Relaxed structures from a DFT study of interstitial Ag near the interface of amorphous HfO2 on amorphous InGaZn4O7

They can include metastable forms and reference structures, such as a clean host or a free molecule. Learned potentials proposed many of the starting structures, and made any amorphous part.

A periodic cell (AgGa22Hf80In22O314Zn88, charge +1), relaxed in HSE06:
527
Lattice="11 11 0 -11 11 0 0 0 26.5684" pbc="T T T"
O -6.615 8.607 0.124
O 4.383 8.619 0.145
O -0.054 7.107 0.546
O -0.066 18.111 0.548
O 2.928 6.495 0.646
O 2.94 17.476 0.651
In 1.473 2.501 0.831
In 1.446 13.52 0.843
O -4.226 8.953 0.898
O 6.758 8.96 0.917
O -1.287 9.486 0.874
O -1.294 20.482 0.897
Zn 0.155 10.78 1.042
Zn -3.705 18.071 1.003
Zn -3.661 7.085 1.094
Zn 0.156 21.773 1.05
O -4.837 5.533 1.319
O -4.873 16.516 1.316
O 1.294 4.463 1.439
Zn -8.15 8.367 1.422
Zn 2.825 8.366 1.414
Zn -5.09 12.769 1.401
Zn 5.925 12.792 1.406
O -9.147 9.959 1.522
O 1.847 9.962 1.53
O -5.843 10.961 1.507
O 5.135 10.996 1.493
O 1.272 15.478 1.465
In -3.017 10.49 1.56
In 7.979 10.482 1.588
Zn 4.362 6.013 1.946
O -0.129 1.573 2.026
O -0.129 12.567 2.028
Zn 4.417 17.033 1.959
Zn -0.837 7.91 2.173
Zn -7.678 11.059 2.162
Zn 3.292 11.094 2.152
Zn -0.88 18.914 2.189
O -3.173 12.4 2.301
O 7.825 12.409 2.292
Zn 5.434 9.246 2.431
Zn -5.464 9.144 2.479
O -8.364 12.869 2.456
O 2.619 12.89 2.469
O -5.556 14.184 2.613
O 5.418 14.202 2.605
O -2.104 4.102 2.698
Zn -4.084 4.364 2.706
O -2.101 15.079 2.734
Zn -4.054 15.335 2.683
O -2.575 18.071 2.683
Ga -1.696 2.342 2.77
O -2.571 7.223 2.779
Ga -1.691 13.322 2.782
O -6.77 7.813 2.868
O 4.214 7.796 2.913
Zn 1.457 5.149 3.183
Zn 1.489 16.174 3.205
O 3.446 5.393 3.597
O -3.96 9.939 3.567
O 7.059 9.947 3.609
O 3.466 16.425 3.614
Zn 1.001 1.848 3.699
O 0.117 6.489 3.671
Ag 6.406 7.189 3.723
Zn 0.995 12.85 3.726
In -7.25 14.197 3.716
In 3.747 14.213 3.733
O 0.121 17.508 3.664
O -0.753 9.158 3.924
O -7.015 10.603 4.026
O 3.99 10.57 3.996
O -0.757 20.168 3.951
In -1.956 5.689 4.125
In -1.905 16.678 4.14
O 1.734 3.52 4.423
Zn -2.8 8.643 4.396
Zn -5.21 11.227 4.391
Zn 5.779 11.223 4.41
O 1.74 14.536 4.438
O -1.029 1.877 4.513
O -1.021 12.866 4.519
O -3.906 4.871 4.632
O 2.171 8.344 4.598
O -3.907 15.922 4.649
Ga 3.644 18.062 4.584
O 2.199 19.354 4.603
Ga 3.52 6.967 4.689
Zn -0.857 10.93 4.73
Zn 10.22 10.96 4.748
Ga 0.384 7.945 4.779
Zn 8.287 8.947 4.783
Ga 0.413 18.95 4.774
O -9.713 11.311 5.106
O 1.29 11.298 5.097
O -5.981 13.092 5.053
O 5.02 13.066 5.052
Ga -8.249 10.032 5.184
Ga 2.743 10.019 5.16
Zn -4.633 14.383 5.493
Zn 6.368 14.359 5.501
O -2.713 7.187 5.666
O -5.939 7.396 5.702
O 5.062 7.353 5.686
O -2.699 18.222 5.692
Zn 1.044 4.684 5.879
O -0.953 4.96 5.865
Zn 1.069 15.677 5.926
O -0.944 15.958 5.884
Zn -1.427 3.061 6.105
Zn -4.472 6.143 6.087
O -2.096 10.435 6.127
O 8.918 10.396 6.124
Zn -1.412 14.051 6.115
O 2.416 6.08 6.206
Zn -4.44 17.107 6.28
O 2.381 17.086 6.292
O 6.022 10.816 6.398
O -4.983 10.865 6.385
Ga 1.203 1.376 6.65
O 0.099 7.926 6.59
O 0.093 18.936 6.576
Ga 1.206 12.334 6.655
O -3.227 13.441 6.748
O 7.781 13.406 6.739
Zn 5.297 8.947 6.849
Zn -5.627 8.992 6.757
Zn -6.318 12.322 6.779
Zn 4.694 12.296 6.785
O 0.489 3.021 6.924
O -7.69 9.507 6.898
O 3.291 9.487 6.885
O 0.487 13.982 6.93
O -5.636 15.504 6.927
O 5.366 15.515 6.901
Ga -3.311 11.525 6.95
Ga 7.683 11.504 6.96
In -1.539 6.572 7.324
In -1.508 17.584 7.346
Zn -0.815 9.573 7.359
O -8.141 12.133 7.406
O 2.874 12.109 7.405
Zn -0.721 20.573 7.432
Zn 3.705 5.298 7.506
Zn 3.713 16.306 7.498
Zn 1.999 7.684 7.565
Zn 1.999 18.665 7.561
O 0.076 0.361 7.696
O 0.129 11.291 7.72
O -3.363 5.537 7.997
O -3.367 16.546 8.004
O 6.281 8.301 8.416
O -4.658 8.357 8.369
In 6.581 14.673 8.437
Ga -8.327 10.472 8.476
Ga 2.684 10.461 8.493
O -5.767 13.038 8.521
O 5.262 13.018 8.513
In -4.41 14.661 8.455
Zn 0.638 3.909 8.721
O -0.313 5.597 8.734
O -1.622 8.403 8.738
Zn 0.659 14.89 8.727
O -0.31 16.571 8.739
O 3.482 6.885 8.772
O 7.707 11.245 8.758
O -3.313 11.28 8.758
O -1.6 19.399 8.758
O 1.405 20.143 8.793
O 2.605 4.163 8.921
O 1.473 9.104 8.87
O 2.625 15.157 8.903
O 3.482 17.92 8.871
Zn -7.681 13.37 9.224
Zn 3.341 13.367 9.216
Ga 0.253 0.947 9.442
Zn -6.358 8.364 9.483
Ga 0.263 11.932 9.45
In -4.245 6.47 9.622
O 4.203 10.244 9.63
O -6.813 10.26 9.612
Zn -5.258 11.544 9.618
Zn 5.755 11.526 9.635
In -4.253 17.492 9.646
Zn 4.568 8.307 9.689
O -0.307 2.614 9.818
In 7.719 9.345 9.831
In -3.309 9.361 9.806
O -8.948 11.79 9.83
O 2.065 11.8 9.827
O -0.299 13.6 9.817
O 5.36 15.915 10.029
O -5.643 15.943 10.065
In -0.102 8.955 10.261
In -0.047 19.966 10.333
In 3.303 5.562 10.44
O -0.888 10.893 10.378
O 10.128 10.905 10.39
Zn -2.745 12.364 10.445
Zn 8.279 12.373 10.431
O -3.641 14.139 10.418
O 7.386 14.143 10.404
Ga -0.717 5.942 10.466
In 3.309 16.524 10.457
Ga -0.698 16.94 10.471
O -2.558 6.127 10.887
O -4.93 7.994 10.865
O 6.233 8.064 10.935
O -2.546 17.128 10.874
O 4.09 13.114 11.045
O 0.568 18.135 11.043
O 0.496 7.169 11.072
O -4.103 10.997 11.097
O 6.947 11.014 11.106
O -6.942 13.127 11.061
Zn -5.442 14.381 11.384
Zn 5.585 14.369 11.368
O -2.073 8.886 11.482
In -7.664 11.003 11.547
In 3.336 11.029 11.547
O -1.997 19.88 11.5
Zn -2.549 4.279 11.64
O 3.745 7.34 11.58
Zn -2.559 15.287 11.636
O -0.531 4.58 11.714
O -0.562 15.574 11.718
Zn -0.235 2.642 11.776
Zn -0.229 13.644 11.774
O -9.397 9.815 11.924
O 1.581 9.915 11.963
Zn 2.03 8.054 12.114
O 2.312 15.623 12.079
O 3.724 17.917 12.08
O 2.418 4.728 12.153
Zn -1.555 10.634 12.241
Zn 2.07 18.964 12.177
Zn 9.429 10.649 12.251
O -1.916 12.612 12.291
O 9.091 12.628 12.308
Zn -8.256 13.719 12.404
Zn 2.758 13.701 12.415
Zn -2.718 18.413 12.533
Zn -2.679 7.403 12.555
Ga -5.823 7.957 12.583
Ga 5.173 8.034 12.598
O -6.285 9.74 12.578
O 4.748 9.836 12.623
Zn -4.629 10.79 12.949
O 1.036 1.859 12.964
Zn 6.415 10.836 12.957
O 1.021 12.885 12.989
Zn 0.566 5.503 13.087
Zn 0.57 16.453 13.083
O -5.852 15.009 13.206
O 5.157 15.036 13.169
O -4.438 7.045 13.424
O 6.522 7.023 13.412
O -7.256 11.933 13.463
O 3.7 12.008 13.462
O -2.801 4.127 13.561
O -2.814 15.106 13.555
Zn 3.496 16.142 13.622
O 1.46 7.169 13.726
Zn -9.946 10.867 13.698
Zn 1.048 10.906 13.711
Zn 3.487 4.984 13.81
O -4.455 12.618 13.8
O 6.558 12.653 13.8
O 1.386 18.132 13.776
O -1.409 6.675 13.875
O -0.794 9.988 13.879
Ga -2.729 13.279 13.861
Ga 8.287 13.302 13.883
O -1.471 17.676 13.886
O -0.79 20.99 13.887
Zn -4.496 5.104 13.978
Zn -4.496 16.094 13.971
Zn -0.225 8.146 14.318
O -3.831 9.602 14.294
O 7.187 9.588 14.269
Zn -0.265 19.126 14.334
O 2.934 3.151 14.422
O 2.961 14.252 14.423
O -0.062 4.293 14.634
O 4.502 8.159 14.621
Zn -6.918 10.255 14.611
Zn 4.067 10.313 14.594
O -0.068 15.29 14.648
O -6.477 8.21 14.724
Hf -6.189 13.211 14.704
Hf 4.812 13.274 14.678
O -8.811 9.726 14.889
O 2.202 9.756 14.913
Hf 1.096 2.681 14.997
Hf 1.145 13.722 14.993
O -1.704 12.53 15.184
O 9.333 12.557 15.195
Hf -1.711 5.28 15.356
Hf 2.582 7.731 15.409
Hf -2.252 10.334 15.382
Hf 8.748 10.329 15.381
Hf -1.725 16.273 15.351
O 3.11 16.778 15.444
Hf 2.573 18.726 15.424
O 3.051 5.758 15.514
Hf 6.515 7.847 15.511
Hf -4.486 7.859 15.534
O -3.722 5.912 15.616
O -10.029 11.841 15.587
O 0.976 11.885 15.605
O -3.738 16.898 15.612
O -6.226 11.677 16.033
O 4.77 11.713 16.004
O 5.113 14.794 16.04
O 0.646 7.929 16.128
O -2.519 8.355 16.114
O -5.943 14.768 16.055
O -2.536 19.352 16.114
O -2.798 3.778 16.234
O -2.816 14.769 16.228
O 0.64 18.952 16.158
O 7.536 11.479 16.529
O -0.731 9.999 16.611
O -3.453 11.456 16.57
O -0.757 20.997 16.632
O 1.797 3.302 16.81
O 1.829 14.334 16.823
Hf -9.695 10.272 16.87
Hf 1.319 10.295 16.869
O -5.615 6.57 17.017
O 5.386 6.585 17
O -5.121 9.099 17.021
O 5.84 9.121 16.953
O -1.174 6.034 17.141
Hf 3.389 15.646 17.12
O -1.188 17.032 17.135
Hf 3.353 4.615 17.19
O -8.1 8.769 17.191
O 2.907 8.759 17.183
Hf -2.267 13.079 17.217
Hf 8.728 13.081 17.23
Hf -4.403 4.725 17.377
Hf -4.417 15.706 17.369
Hf -0.891 8.044 17.458
Hf -0.904 19.035 17.473
Hf 5.844 11.081 17.649
Hf -5.148 11.062 17.683
O -0.763 3.511 18.068
O -9.071 11.699 18.075
O 1.944 11.714 18.081
O -0.761 14.509 18.052
Hf -6.527 7.923 18.19
Hf 4.482 7.927 18.177
O -0.855 1.034 18.294
O -0.859 12.03 18.299
O -3.768 13.841 18.319
O 7.236 13.87 18.327
O 2.977 17.228 18.323
O 2.993 6.232 18.367
Hf 0.891 2.298 18.519
Hf 0.9 13.312 18.517
O -6.116 15.256 18.517
O 4.879 15.262 18.497
O 0.348 9.384 18.629
O 0.322 20.392 18.646
O -3.32 5.818 18.749
O -3.335 16.791 18.735
O -2.234 8.655 18.922
O -2.261 19.661 18.915
O -6.277 9.873 18.972
O 4.749 9.877 18.953
O -3.524 11.259 19.032
O 7.491 11.292 18.99
O 2.323 3.802 19.192
Hf -1.452 5.098 19.196
O -5.915 12.477 19.221
O 5.084 12.485 19.2
O 2.308 14.797 19.227
Hf -1.467 16.087 19.187
O 0.309 6.856 19.348
O 0.301 17.862 19.336
Hf -1.651 10.601 19.569
Hf 9.35 10.601 19.563
O -5.371 7.417 19.835
O 5.627 7.425 19.835
Hf 1.841 5.671 20.107
Hf -6.82 14.213 20.103
Hf 4.175 14.225 20.084
Hf 1.841 16.673 20.084
Hf -3.341 7.676 20.289
Hf 7.652 7.688 20.297
Hf -3.808 12.966 20.315
Hf 7.193 12.978 20.307
O -2.363 3.626 20.381
Hf 1.057 8.754 20.369
O -2.363 14.612 20.369
Hf 1.057 19.757 20.374
O 0.618 1.992 20.52
Hf 4.345 10.962 20.541
O 0.615 12.989 20.517
O -8.616 10.3 20.572
O 2.389 10.295 20.557
Hf -6.657 10.954 20.564
O 2.744 18.563 20.631
O -0.064 4.665 20.734
O 2.732 7.556 20.672
O -0.074 15.668 20.726
O 8.968 12.113 20.839
O -2.02 6.392 20.931
O -2.032 12.106 20.851
O -2.031 17.391 20.92
O -0.135 10.322 21.046
O -0.138 21.328 21.05
O -5.109 14.397 21.111
O 5.885 14.399 21.107
O 3.554 4.963 21.206
O -7.682 12.652 21.181
O 3.32 12.653 21.168
O 3.569 15.994 21.187
O -2.658 9.499 21.289
O 8.34 9.508 21.28
O -4.856 11.504 21.439
O 6.148 11.507 21.418
Hf -1.006 2.723 21.57
Hf -1.004 13.72 21.569
Hf -6.315 7.366 21.669
Hf 4.68 7.38 21.673
Hf -9.434 11.703 21.836
Hf 1.572 11.7 21.826
O -6.295 9.425 21.895
O 4.701 9.439 21.884
O -0.053 7.969 22.068
O -0.058 18.971 22.062
O -4.296 7.964 22.155
O 6.698 7.984 22.157
O 1.393 5.919 22.328
O 1.392 16.929 22.307
Hf -0.785 16.878 22.447
Hf -0.786 5.88 22.464
O 5.739 5.879 22.647
O -5.267 5.87 22.654
Hf -4.412 10.018 22.711
Hf 6.577 10.039 22.712
O -3.154 13.521 22.668
O 7.845 13.517 22.67
Hf -1.126 9.844 22.842
Hf -1.128 20.85 22.843
O -0.172 1.141 22.943
O -0.161 12.149 22.937
O 1.721 3.238 22.963
O -9.395 9.711 23.004
O 1.616 9.719 22.996
O 1.741 14.265 22.977
Hf -4.464 15.055 22.965
Hf 6.536 15.053 22.964
Hf 2.961 15.688 23.139
O -0.712 3.928 23.194
Hf 2.94 4.658 23.152
O -0.704 14.931 23.19
O -2.732 5.476 23.429
O 3.563 7.279 23.366
O -2.733 16.471 23.42
O 3.553 18.255 23.357
Hf 1.534 7.704 23.45
Hf 1.527 18.697 23.453
O -2.726 10.865 23.561
O 8.27 10.869 23.559
O -6.385 14.473 23.631
O 4.616 14.475 23.63
O -2.17 8.251 23.783
O -8.645 11.976 23.775
O 2.351 11.992 23.77
O -2.174 19.258 23.774
Hf -3.899 7.061 24.092
Hf -3.9 18.063 24.069
O -5.28 11.584 24.236
O 5.723 11.578 24.228
Hf 0.525 2.457 24.484
O -0.035 6.713 24.482
O -4.949 8.878 24.495
O 6.033 8.873 24.499
Hf 0.538 13.467 24.479
O -0.044 17.714 24.474
Hf -3.247 12.494 24.642
Hf 7.749 12.494 24.649
O -0.226 9.658 24.732
O -0.234 20.663 24.742
Hf -6.949 12.865 24.843
Zn -1.875 4.127 24.886
O 2.469 5.674 24.866
Hf 4.043 12.884 24.851
Zn -1.87 15.125 24.881
O 2.451 16.668 24.864
Hf -9.172 10.422 24.988
Hf 1.826 10.432 24.978
O -3.834 14.562 24.959
O 7.172 14.564 24.96
O -1.468 2.086 25.106
O -1.465 13.094 25.095
O -5.412 6.115 25.26
O 5.592 6.123 25.262
O 2.147 8.417 25.268
O 2.141 19.406 25.269
Hf -7.104 7.153 25.465
Hf 3.905 7.173 25.462
O 2.384 2.895 25.575
Hf -1.155 8.086 25.636
O 2.39 13.89 25.6
Hf -1.152 19.084 25.631
O -0.025 4.099 25.724
O -7.347 11.01 25.748
O 3.655 11.014 25.736
O -0.017 15.098 25.734
O -2.81 6.979 25.903
O -2.809 17.975 25.871
O 0.812 0.869 26.05
Hf 5.552 10.184 26.038
O 0.812 11.873 26.046
Hf -5.449 10.172 26.052
Zn -5.127 15.383 26.236
O -3.731 11.388 26.316
O 7.271 11.375 26.319
Zn 5.898 15.395 26.253
Hf 1.075 5.636 26.377
O -5.919 13.591 26.377
O 5.106 13.593 26.368
Hf 1.076 16.641 26.397
